{"compound": "Ca4Bi2O", "space_group": "I-42d", "method": "r²SCAN", "atomic volume [Å³ per atom]": 35}
{"compound": "SrTe2O7", "space_group": "Imma", "method": "r²SCAN", "E_f [eV/atom]": -1.5}
{"compound": "Ba3ZnO4", "space_group": "P4/mmm", "system": "(0 0 1) surface", "method": "r²SCAN", "surface formation energy [J/m2]": 0.5}
{"compound": "Ta3VC4", "space_group": "Pm-3m", "method": "GGA-PBEsol", "mass density [g cm⁻³]": 12.68, "energy relative to the most stable decomposition products [meV per atom]": 51, "DOS at the Fermi level [per eV per atom]": 0.42}
{"compound": "Co3Ga2B3", "space_group": "Cmcm", "method": "r²SCAN", "E_f [eV/atom]": -0.2}
{"compound": "Ti14Nb5O4N17", "space_group": "P-1", "method": "r²SCAN", "magnetization M [μB/atom]": 0.0}
{"compound": "NdCuTe2", "space_group": "P21/c", "method": "HSE", "remark": "4f levels left out", "calculated minimum direct band gap [eV]": 1.12, "calculated band gap with SOC [eV]": 0.89}
{"compound": "Ti3O3N2", "space_group": "Immm", "method": "HSE", "calculated minimum direct band gap [eV]": 2.51, "mass density [g cm⁻³]": 3.79, "energy relative to the most stable decomposition products [meV per atom]": 194}
{"compound": "BaLa2Hf6N9", "space_group": "C2/m", "method": "r²SCAN", "K_0 [GPa]": 190}
{"compound": "Zr3As", "space_group": "Cmcm", "system": "(011) surface", "method": "r²SCAN", "work function φ [eV]": 4.0}
{"compound": "fluorite-type SnO2", "measured": "SnO2 (P42/mnm): band gap = 3.6 eV (0 K); SnO2 (cassiterite, P42/mnm): density = 6.99 g/cm³ (gem-quality mineral)", "method": "HSE", "calculated minimum direct band gap [eV]": 3.34, "mass density [g cm⁻³]": 7.79, "energy relative to the most stable decomposition products [meV per atom]": 306}
{"compound": "AgPN2", "space_group": "I-42d", "system": "Ag-site Pd", "method": "the study of a defect in HSE06 (with r²SCAN's lattice and size correction)", "donor ionisation energy E_C − E_D calculated with HSE06 [eV]": 2.82, "defect acceptor charge transition level (CTL) relative to E_V from the HSE06 hybrid functional [eV]": 2.58, "deepest defect transition level measured from the nearer of the VBM and CBM (HSE06) [eV]": 0.78, "defect luminescence maximum calculated with HSE06 [eV]": 2.06, "classical defect capture barrier ΔE_b from HSE06 [eV]": 2.07}